Simulation summary

crystal & system & method & remark & result \\
\hline
pristine TiN(100) & MoCl5 adsorbed on a full inhibitor layer of trichloro(propyl)silane (bound by Si(nPr)Cl3 → SiC3H7Cl2* + Cl*; 1.7 per nm²), 1.78 nm² cell & transition-state theory on rev-vdW-DF2//r²SCAN+rVV10 & not checked against measurements; with estimated vibrations & Arrhenius activation energy E$_{a}$,des for desorption of the intact molecule, T = 400 °C 2.61 eV; log10 of the first-order rate constant for molecular desorption in s⁻¹ at 250 °C -5.9; log10 of the first-order rate constant for molecular desorption in s⁻¹ at 400 °C -0.3; log10 of the first-order rate constant for molecular desorption in s⁻¹ at 550 °C 3.3 \\
amorphous SiO$_{2}$ surface with an OH density of 4.1 nm⁻² & trihydrido(trimethylamine)aluminium adsorbed on a full inhibitor layer of (dimethylamino)trimethylsilane (bound by SiMe3(NMe2) + H* → SiC3H9* + C2H7N; 2.8 per nm²), less one molecule per cell,, 1.45 nm² cell & transition-state theory on HSE06-D3(BJ)//r²SCAN+rVV10 & not checked against measurements; one patch of a glass that a learned potential made; the slab has a lower form; with estimated vibrations & Arrhenius activation energy E$_{a}$,des for desorption of the intact molecule, T = 250 °C 0.57 eV; log10 of the first-order rate constant for molecular desorption in s⁻¹ at 150 °C 9.6; log10 of the first-order rate constant for molecular desorption in s⁻¹ at 250 °C 10.9; log10 of the first-order rate constant for molecular desorption in s⁻¹ at 350 °C 11.8 \\
W(110) (clean surface) & HfCl4 adsorbed on a full inhibitor layer of phenylphosphonic acid (bound by PhPO3H2 → PC6H6O3* + ½ H2; 2.0 per nm²), less one molecule per cell,, 1.48 nm² cell & transition-state theory on optB88-vdW//r²SCAN+rVV10 & not checked against measurements; with estimated vibrations & Arrhenius activation energy E$_{a}$,des for desorption of the intact molecule, T = 250 °C 2.70 eV; log10 of the first-order rate constant for molecular desorption in s⁻¹ at 150 °C -13.8; log10 of the first-order rate constant for molecular desorption in s⁻¹ at 250 °C -7.7; log10 of the first-order rate constant for molecular desorption in s⁻¹ at 350 °C -3.5 \\
4H-SiC(0001), with one OH on each top Si atom & methoxo(methyl)bis(methylcyclopentadienyl)hafnium adsorbed, 0.98 nm² cell & transition-state theory on r²SCAN+rVV10 & not checked against measurements; on the hexagonally stacked one of this polytype's two terraces & Arrhenius activation energy E$_{a}$,des for desorption of the intact molecule, T = 250 °C 0.71 eV; log10 of the prefactor of molecular desorption in s⁻¹ at 250 °C 18.7; log10 of the first-order rate constant for molecular desorption in s⁻¹ at 150 °C 10.2; log10 of the first-order rate constant for molecular desorption in s⁻¹ at 250 °C 11.8; log10 of the first-order rate constant for molecular desorption in s⁻¹ at 350 °C 12.9 \\
amorphous Si$_{3}$N$_{4}$ surface with 4.3 NH$_{2}$ nm⁻² and 4.3 NH nm⁻² & Mo(CO)6 adsorbed on a full inhibitor layer of octylphosphonic acid (bound by OctPO3H2 + NH2* → PC8H18O3* + NH3; 4.3 per nm²), less one molecule per cell,, 1.16 nm² cell & transition-state theory on HSE06-D3(BJ)//r²SCAN+rVV10 & not checked against measurements; one patch of a glass that a learned potential made; the reference layer relaxed to a lower form; the slab has a lower form; with estimated vibrations & Arrhenius activation energy E$_{a}$,des for desorption of the intact molecule, T = 250 °C 0.42 eV; log10 of the first-order rate constant for molecular desorption in s⁻¹ at 150 °C 11.4; log10 of the first-order rate constant for molecular desorption in s⁻¹ at 250 °C 12.4; log10 of the first-order rate constant for molecular desorption in s⁻¹ at 350 °C 13.0 \\
bare c-TaN(100) (distorted) & 3-hexyne adsorbed, 1.54 nm² cell & transition-state theory on r²SCAN+rVV10 & not checked against measurements; a structure isn't fully relaxed; the ideal slab's distortion is peculiar to this cell & Arrhenius activation energy E$_{a}$,des for desorption of the intact molecule, T = 250 °C 2.41 eV; log10 of the prefactor of molecular desorption in s⁻¹ at 250 °C 18.2; log10 of the first-order rate constant for molecular desorption in s⁻¹ at 150 °C -10.6; log10 of the first-order rate constant for molecular desorption in s⁻¹ at 250 °C -5.0; log10 of the first-order rate constant for molecular desorption in s⁻¹ at 350 °C -1.3; log10 of the first-order rate constant for molecular desorption in s⁻¹ at 450 °C 1.3 \\
Ta(110) (clean surface) & (dimethylamino)trimethylsilane adsorbed, 1.23 nm² cell & transition-state theory on r²SCAN+rVV10 & - & Arrhenius activation energy E$_{a}$,des for desorption of the intact molecule, T = 250 °C 1.15 eV; log10 of the prefactor of molecular desorption in s⁻¹ at 250 °C 18.4; log10 of the first-order rate constant for molecular desorption in s⁻¹ at 150 °C 4.7; log10 of the first-order rate constant for molecular desorption in s⁻¹ at 250 °C 7.3; log10 of the first-order rate constant for molecular desorption in s⁻¹ at 350 °C 9.1; log10 of the first-order rate constant for molecular desorption in s⁻¹ at 450 °C 10.3 \\
Ru(0001) (clean surface) & H2O adsorbed on a full inhibitor layer of pivalic acid (bound by tBuCOOH → C5H9O2* + ½ H2; 3.8 per nm²), 1.57 nm² cell & transition-state theory on optB88-vdW//r²SCAN+rVV10 & r2SCAN+rVV10 missed its lab check on layers' densities and losses & Arrhenius activation energy E$_{a}$,des for desorption of the intact molecule, T = 250 °C 0.84 eV; log10 of the first-order rate constant for molecular desorption in s⁻¹ at 150 °C 6.7; log10 of the first-order rate constant for molecular desorption in s⁻¹ at 250 °C 8.6; log10 of the first-order rate constant for molecular desorption in s⁻¹ at 350 °C 9.9; log10 of the first-order rate constant for molecular desorption in s⁻¹ at 450 °C 10.8 \\
amorphous HfO$_{2}$ surface with an OH density of 6.7 nm⁻² & H2O adsorbed on a full inhibitor layer of butanoic acid (bound by nPrCOOH + OH* → C4H7O2* + H2O; 5.0 per nm²), 1.19 nm² cell & transition-state theory on optB88-vdW//r²SCAN+rVV10 & r2SCAN+rVV10 missed its lab check on layers' densities and losses; one patch of a glass that a learned potential made & Arrhenius activation energy E$_{a}$,des for desorption of the intact molecule, T = 250 °C 0.69 eV; log10 of the first-order rate constant for molecular desorption in s⁻¹ at 150 °C 8.4; log10 of the first-order rate constant for molecular desorption in s⁻¹ at 250 °C 10.0; log10 of the first-order rate constant for molecular desorption in s⁻¹ at 350 °C 11.0; log10 of the first-order rate constant for molecular desorption in s⁻¹ at 450 °C 11.8 \\
amorphous Al$_{2}$O$_{3}$ surface with an OH density of 7.2 nm⁻² & diethylzinc adsorbed on a full inhibitor layer of (dimethylamino)trimethylsilane (bound by SiMe3(NMe2) + H* → SiC3H9* + C2H7N; 2.7 per nm²), less one molecule per cell,, 1.11 nm² cell & transition-state theory on rev-vdW-DF2//r²SCAN+rVV10 & not checked against measurements; one patch of a glass that a learned potential made; the slab has a lower form; with estimated vibrations & Arrhenius activation energy E$_{a}$,des for desorption of the intact molecule, T = 250 °C 0.96 eV; log10 of the first-order rate constant for molecular desorption in s⁻¹ at 150 °C 7.3; log10 of the first-order rate constant for molecular desorption in s⁻¹ at 250 °C 9.5; log10 of the first-order rate constant for molecular desorption in s⁻¹ at 350 °C 10.9 \\
amorphous WO$_{3}$ surface bearing 4.1 OH groups per square nanometer, a model of the native oxide on W metal & HfCl4 adsorbed on a full inhibitor layer of trimethoxy(propyl)silane (bound by Si(nPr)(OMe)3 + H* → SiC5H13O2* + CH4O; 2.0 per nm²), less one molecule per cell,, 1.46 nm² cell & transition-state theory on optB88-vdW//r²SCAN+rVV10 & not checked against measurements; one patch of a glass that a learned potential made; with estimated vibrations & Arrhenius activation energy E$_{a}$,des for desorption of the intact molecule, T = 250 °C 1.60 eV; log10 of the first-order rate constant for molecular desorption in s⁻¹ at 150 °C -1.3; log10 of the first-order rate constant for molecular desorption in s⁻¹ at 250 °C 2.4; log10 of the first-order rate constant for molecular desorption in s⁻¹ at 350 °C 4.9 \\
bare Cu(100) & MoCl5 adsorbed on a full inhibitor layer of (dimethylamino)trimethylsilane (bound by SiMe3(NMe2) → SiC5H14N* + ½ H2; 2.0 per nm²), 1.01 nm² cell & transition-state theory on optB88-vdW//r²SCAN+rVV10 & not checked against measurements; the adsorbed precursor is ionized, so this holds only at about one per cell; with estimated vibrations & Arrhenius activation energy E$_{a}$,des for desorption of the intact molecule, T = 400 °C 1.54 eV; log10 of the first-order rate constant for molecular desorption in s⁻¹ at 250 °C 1.9; log10 of the first-order rate constant for molecular desorption in s⁻¹ at 400 °C 5.3; log10 of the first-order rate constant for molecular desorption in s⁻¹ at 550 °C 7.4 \\